DFT results

Sr2HgP2 (I4/mmm) was studied in the RPA on formation and cohesion (on r2SCAN's orbitals), where its ACFDT-RPA formation energy equals -0.93 eV/atom and its RPA atomization energy per atom equals 2.96 eV/atom.
Within r2SCAN meta-GGA, VCrC (P21212) (remark: the magnetic order is undecided) is found to have a largest atomic magnetic moment of 0.71 μ_B, a magnetic polarization J of 0.00 T, an absolute spin polarisation at the Fermi level of 0.00 % and an energy gain of the FM state over the most stable alternative spin configuration of -3 meV per magnetic atom.
Ba2 Fe1 O4 (P21/c, No. 14) was studied in r2SCAN meta-GGA, where its crystallographic density Dx equals 5.54 g cm⁻³, its formation energy ΔEcp relative to the most competing phases equals 13 meV per atom and its cohesive energy of the solid equals 5.31 eV/atom.
Within r2SCAN+rVV10, ordered Cd0.75Zn0.25Se(331) (P-43m, No. 215) is found to have a surface energy per unit area of 0.61 J/m2.
rutile TiO2 (P42/mnm, No. 136) was studied in r2SCAN meta-GGA, where its calculated VBM–CBM gap equals 2.22 eV. As measured, it has a band gap of 3.05 eV (rutile, 298 K).
Within HSE06 hybrid DFT, cubic InP (F-43m, No. 216) is found to have a calculated smallest valence-to-conduction band separation at the same k-point of 1.35 eV. Measurements on it find a band gap of 1.34 eV (zincblende, 300 K, direct).
Within r2SCAN meta-GGA, Ge1 Ni1 Ti1(013) (Pnma, No. 62) (spin polarisation off) is found to have a WF of 4.45 eV.
Within r2SCAN+U, Fe3B7O13I (R3c) is found to have a largest atomic magnetic moment of 3.40 μ_B, a magnetic polarization J of 0.00 T and an energy gain of the FM state over the most stable alternative spin configuration of -13 meV per magnetic atom.
Within r2SCAN meta-GGA, Cu2CdSiSeS3 (Cm) is found to have a crystallographic density Dx of 4.63 g cm⁻³, a formation energy ΔEcp relative to the most competing phases of 14 meV per atom and a cohesive energy of the solid of 3.71 eV/atom.
Within r2SCAN meta-GGA, Li2SnGeS4 (I-42m) is found to have a net magnetic moment μ of 0.00 μ_B/atom.
Within r2SCAN+U, under hydrostatic pressure, Ni1 O10 Te2 V2 (P-1, No. 2) is found to have a bulk modulus K under hydrostatic loading of 65 GPa.
Within HSE06 hybrid DFT, Ba2 Br2 O1 (Ibam, No. 72) is found to have a calculated VBM–CBM gap of 4.52 eV.
Ba1 Nb1 O6 Sr1 Y1 (F-43m, No. 216) was studied in r2SCAN meta-GGA, where its crystallographic density Dx equals 5.63 g cm⁻³, its formation energy ΔEcp relative to the most competing phases equals 38 meV per atom and its cohesive energy of the solid equals 6.50 eV/atom.
Within r2SCAN meta-GGA, Al8 Ca3 Sc1 (P-4m2, No. 115) is found to have a net magnetic moment μ of 0.00 μ_B/atom.
Ca1 Cl3 Rb1 (R-3c, No. 167) was studied in r2SCAN+rVV10, where its formation energy from the elements equals -2.64 eV/atom.
Within diffusion Monte Carlo on cohesion (with LDA's fixed nodes, against r2SCAN), anti-Ruddlesden–Popper Ba4As2O is found to have a change in cohesive energy on going from DFT to diffusion QMC of -0.14 eV/atom.
Within r2SCAN meta-GGA, Ba3 C2 Pd7 (R-3m, No. 166) is found to have a V/N of 18.6 A^3/atom.
Within PBEsol+DMFT at 600 K, tetragonal LiMnO2 (I41/amd) is found to have a magnetic-ion contribution to the states at the poorer edge of the DMFT gap (0 if there is no gap or a wide band sets it) of 63 %.
Within r2SCAN meta-GGA, Be2 F8 K2 Sr1 (R-3m, No. 166) is found to have a V/N of 13.1 A^3/atom.
Ca2Sn3O8 (C2/m) was studied in HSE06 with spin-orbit coupling, where its calculated VBM–CBM gap equals 4.32 eV.
Ga1 N1 Ti1 V1 (P-3m1, No. 164) was studied in r2SCAN meta-GGA, where its formation energy from the elements equals -1.09 eV/atom.
Mo3 Rb1 Se3 (P63/m, No. 176) was studied in r2SCAN meta-GGA, where its crystallographic density Dx equals 5.87 g cm⁻³, its formation energy ΔEcp relative to the most competing phases equals -83 meV per atom and its cohesive energy of the solid equals 4.46 eV/atom.
Within r2SCAN meta-GGA, the (010) surface of Na4Sr2SiP4 (Cc) is found to have a surface energy per unit area of 0.55 J/m2.
Mg1 O1 (Fm-3m, No. 225) was studied in diffusion Monte Carlo on cohesion (with LDA's fixed nodes), where its E_coh (DMC) equals 5.15 eV/atom. Measurements on it find a cohesive energy of 1000 kJ/mol (not a direct heat of vaporisation).
O8 Ti3 V1 (C222, No. 21) was studied in spin-polarised G0W0@HSE06 (with r2SCAN+U's spin-orbit coupling added), where its conduction band edge spin splitting (HSE06+G0W0 with SOC) equals 0.16 eV, its G0W0(HSE06) quasiparticle gap including SOC equals 2.58 eV and its E(lowest empty d) − E_CBM (G₀W₀/HSE06 + SOC) equals 0.00 eV.
B1 Ge3 V5 (P63/mcm, No. 193) (spin polarisation off) was studied in r2SCAN meta-GGA, where its elastic shear modulus equals 131 GPa and its modulus of elasticity in tension equals 322 GPa.
Al1 Sc5 (P21/m, No. 11) was studied in r2SCAN meta-GGA, where its V/N equals 22.9 A^3/atom.
Ge3 Ni2 O8 (C2/m, No. 12) was studied in r2SCAN+U, where its elastic shear modulus equals 80 GPa and its modulus of elasticity in tension equals 207 GPa.
YTh3As4 (Pm-3m) was studied in r2SCAN meta-GGA, where its formation energy from the elements equals -1.65 eV/atom.
Ba2In7 (P-3m1) was studied in r2SCAN meta-GGA, where its formation energy from the elements equals -0.49 eV/atom.
Within r2SCAN meta-GGA, Ba3 Ga4 (Immm, No. 71) is found to have a crystallographic density Dx of 5.01 g cm⁻³, a formation energy ΔEcp relative to the most competing phases of 31 meV per atom, a cohesive energy of the solid of 2.99 eV/atom and a density of states at the Fermi level of 0.82 per eV per atom.
B2 Ba1 Se6 (Cmce, No. 64) was studied in r2SCAN meta-GGA, where its K0 equals 25 GPa.